Crystal	Symmetry	Method	Result
YMgAu	P6̄2m	r²SCAN	interband part of Im ε(ω) at a photon energy of 3 eV 8.0; interband part of Im ε(ω) at a photon energy of 5 eV 6.8
IrAu₂Sn₆	Immm	r²SCAN	avg. Bader vol. (Ir) 24.9 Å3; avg. Bader vol. (Au) 25.4 Å3; avg. Bader vol. (Sn) 23.2 Å3
Fr₂NpI₆	Fm3̄m	r2SCAN+U	maximum spin moment within an atomic sphere 3.17 Bohr magnetons
La₂RuZn₂	C2/m	r²SCAN	Fermi-level density of states 0.64 per eV per atom